DFT results

We ran a dielectric-dependent hybrid+SOC on KNbO3/Sr0.5Pb0.5Hf0.5Sn0.5O3 on KNbO3(001) (remark: this method failed a lab check: barrier for electrons) and found that its CBO (Sr₀.₅Pb₀.₅Hf₀.₅Sn₀.₅O₃ relative to KNbO₃) is 1.808 eV.
When the interface of ZnTe₀.₁₂₅Se₀.₈₇₅ with Mg₀.₇₅Hg₀.₂₅S on a (110) ZnSe substrate is calculated with HSE06+SOC, the CBO (Mg0.75Hg0.25S relative to ZnTe0.125Se0.875) is -0.376 eV, the VBO (ZnTe0.125Se0.875 relative to Mg0.75Hg0.25S) is 1.186 eV, the calculated energy gap of ZnTe0.125Se0.875 is 2.083 eV and the calculated energy gap of Mg0.75Hg0.25S is 2.893 eV.
We ran HSE06+SOC on Si0.875Ge0.03125Sn0.09375/Si0.375Ge0.625 on Si(110) and found that its CBO (Si₀.₃₇₅Ge₀.₆₂₅ relative to Si₀.₈₇₅Ge₀.₀₃₁₂₅Sn₀.₀₉₃₇₅) is 0.264 eV, its VBO (Si₀.₈₇₅Ge₀.₀₃₁₂₅Sn₀.₀₉₃₇₅ relative to Si₀.₃₇₅Ge₀.₆₂₅) is -0.216 eV, its calculated energy gap of Si₀.₈₇₅Ge₀.₀₃₁₂₅Sn₀.₀₉₃₇₅ is 0.527 eV and its calculated energy gap of Si₀.₃₇₅Ge₀.₆₂₅ is 0.575 eV.
When KTa0.25Nb0.75O3/KNbO3 on KTa0.25Nb0.75O3(001) is calculated with a dielectric-dependent hybrid+SOC (remark: this method failed a lab check: barrier for electrons), the CBO (KNbO₃ relative to KTa₀.₂₅Nb₀.₇₅O₃) is -0.082 eV.
We ran a dielectric-dependent hybrid+SOC on the interface of PbSn₀.₂₅Zr₀.₇₅O₃ with PbHfO₃ on a (001) LaScO₃ substrate (remark: this method failed a lab check: barrier for electrons) and found that its CBO (PbHfO3 relative to PbSn0.25Zr0.75O3) is 0.091 eV.
We ran HSE06+SOC on the interface of In₀.₄₃₇₅Al₀.₃₁₂₅Ga₀.₂₅Sb with Al₀.₀₆₂₅In₀.₉₃₇₅As on a (110) GaSb substrate and found that its CBO (Al0.0625In0.9375As relative to In0.4375Al0.3125Ga0.25Sb) is -1.032 eV, its VBO (In0.4375Al0.3125Ga0.25Sb relative to Al0.0625In0.9375As) is 0.679 eV, its calculated energy gap of In₀.₄₃₇₅Al₀.₃₁₂₅Ga₀.₂₅Sb is 0.687 eV and its calculated energy gap of Al0.0625In0.9375As is 0.334 eV.
We ran HSE06+SOC on the interface of GaAs with In₀.₁₂₅Ga₀.₈₇₅As₀.₄₃₇₅P₀.₅₆₂₅ on a (001) GaAs substrate and found that its CBO (In₀.₁₂₅Ga₀.₈₇₅As₀.₄₃₇₅P₀.₅₆₂₅ relative to GaAs) is 0.176 eV, its VBO (GaAs relative to In₀.₁₂₅Ga₀.₈₇₅As₀.₄₃₇₅P₀.₅₆₂₅) is 0.189 eV, its calculated energy gap of GaAs is 1.304 eV and its calculated energy gap of In₀.₁₂₅Ga₀.₈₇₅As₀.₄₃₇₅P₀.₅₆₂₅ is 1.669 eV.
We ran HSE06+SOC on In0.375Al0.4375Ga0.1875As0.5625Sb0.4375/InAs on InAs(110) and found that its CBO (InAs relative to In₀.₃₇₅Al₀.₄₃₇₅Ga₀.₁₈₇₅As₀.₅₆₂₅Sb₀.₄₃₇₅) is -0.733 eV, its VBO (In₀.₃₇₅Al₀.₄₃₇₅Ga₀.₁₈₇₅As₀.₅₆₂₅Sb₀.₄₃₇₅ relative to InAs) is 0.175 eV, its calculated energy gap of In₀.₃₇₅Al₀.₄₃₇₅Ga₀.₁₈₇₅As₀.₅₆₂₅Sb₀.₄₃₇₅ is 0.858 eV and its calculated energy gap of InAs is 0.300 eV.
When the interface of β-In₀.₅Al₁.₅O₃ with β-Al₁.₂₅In₀.₅Ga₀.₂₅O₃ on a (−201) β-Al₁.₂₅In₀.₅Ga₀.₂₅O₃ substrate is calculated with a dielectric-dependent hybrid+SOC, the CBO (β-Al1.25In0.5Ga0.25O3 relative to β-In0.5Al1.5O3) is -0.357 eV, the calculated energy gap of β-In0.5Al1.5O3 is 6.095 eV and the calculated energy gap of β-Al₁.₂₅In₀.₅Ga₀.₂₅O₃ is 5.589 eV.
When the interface of GaSb₀.₅As₀.₅ with Al₀.₁₂₅In₀.₈₇₅As on a (001) InP substrate is calculated with HSE06+SOC, the CBO (Al0.125In0.875As relative to GaSb0.5As0.5) is -0.468 eV, the VBO (GaSb0.5As0.5 relative to Al0.125In0.875As) is 0.326 eV, the calculated energy gap of GaSb0.5As0.5 is 0.741 eV and the calculated energy gap of Al0.125In0.875As is 0.600 eV.
We ran a dielectric-dependent hybrid+SOC on the interface of β-Ga₂O₃ with β-AlGa₀.₅In₀.₅O₃ on a (010) β-Al₀.₂₅Ga₁.₇₅O₃ substrate and found that its CBO (β-AlGa0.5In0.5O3 relative to β-Ga2O3) is 0.022 eV, its calculated energy gap of β-Ga₂O₃ is 5.107 eV and its calculated energy gap of β-AlGa0.5In0.5O3 is 5.156 eV.
When the interface of CdS with CdSe₀.₃₁₂₅S₀.₆₈₇₅ on a (110) InP substrate is calculated with HSE06+SOC, the CBO (CdSe0.3125S0.6875 relative to CdS) is -0.010 eV, the VBO (CdS relative to CdSe0.3125S0.6875) is -0.278 eV, the calculated energy gap of CdS is 2.087 eV and the calculated energy gap of CdSe0.3125S0.6875 is 1.799 eV.
We ran a dielectric-dependent hybrid+SOC on BiScO3/KTa0.25Nb0.75O3 on BaTiO3(001) (remark: this method failed a lab check: barrier for electrons) and found that its CBO (KTa₀.₂₅Nb₀.₇₅O₃ relative to BiScO₃) is -1.204 eV.
We ran a dielectric-dependent hybrid+SOC on the interface of YLuO₃ with PbSnO₃ on a (001) LaLuO₃ substrate (remark: this method failed a lab check: barrier for electrons) and found that its CBO (PbSnO₃ relative to YLuO₃) is -3.057 eV.
We ran HSE06+SOC on the interface of AlP₀.₉₃₇₅As₀.₀₆₂₅ with Ga₀.₈₇₅In₀.₁₂₅P on a (001) GaP substrate and found that its CBO (Ga0.875In0.125P relative to AlP0.9375As0.0625) is 0.558 eV, its VBO (AlP0.9375As0.0625 relative to Ga0.875In0.125P) is -0.587 eV, its calculated energy gap of AlP0.9375As0.0625 is 2.135 eV and its calculated energy gap of Ga0.875In0.125P is 2.106 eV.
We ran HSE06+SOC on ZnS0.0625Te0.9375/Cd0.125Mg0.875Se on ZnS0.0625Te0.9375(001) and found that its CBO (Cd₀.₁₂₅Mg₀.₈₇₅Se relative to ZnS₀.₀₆₂₅Te₀.₉₃₇₅) is -0.366 eV, its VBO (ZnS₀.₀₆₂₅Te₀.₉₃₇₅ relative to Cd₀.₁₂₅Mg₀.₈₇₅Se) is 1.500 eV, its calculated energy gap of ZnS₀.₀₆₂₅Te₀.₉₃₇₅ is 1.942 eV and its calculated energy gap of Cd₀.₁₂₅Mg₀.₈₇₅Se is 3.076 eV.